{"compound": "monoclinic hafnium oxide", "space_group": "#14", "system": "lanthanum–copper complex (La(Hf)–Cu(i)), charge +1, spin 1/2, about C1 symmetry, nucleus: Hf with 7 O at 2.06 to 2.21 Å and 1 Cu at 2.56 Å, 2.56 Å from the atom with the most spin", "method": "DFT-HSE06", "atomic spin population (Voronoi partitioning) [electrons]": -0.005, "d-orbital spin population in the atom's PAW sphere [electrons]": -0.004}
{"compound": "4H-SiC", "space_group": "P63mc", "system": "Be on Si's site, 4H polytype, charge -1, spin 1/2, on the hexagonal site of Si, about Cs symmetry, nucleus: Si with 4 C at 1.86 to 1.90 Å, 1.86 Å from the atom with the most spin", "method": "r2SCAN on HSE06 geometries", "atomic spin population (Voronoi partitioning) [electrons]": 0.002}
{"compound": "baddeleyite (zirconia)", "system": "technetium replacing zirconium (Tc(Zr)), charge -3, spin 1, about C1 symmetry, nucleus: Tc with 4 O at 1.98 to 2.13 Å and 2 Zr at 2.71 to 2.75 Å, part of the defect and with the most spin", "method": "r2SCAN on HSE06 geometries", "remark": "this charge is never the stable one; the ground state is unsure", "atomic spin population (Voronoi partitioning) [electrons]": 1.813}
{"compound": "diamond cubic Si", "space_group": "Fd-3m", "system": "N on Si's site next to S on Si's site, charge 0, spin 1/2, about C3v symmetry, nucleus: Si with 4 Si at 2.35 to 2.41 Å, 5.92 Å from the atom with the most spin, mean of 6 alike", "method": "DD-PBE0 on HSE06 geometries", "remark": "the cell is far too small for this state; sensitive to the k-mesh", "atomic spin population (Voronoi partitioning) [electrons]": 0.007}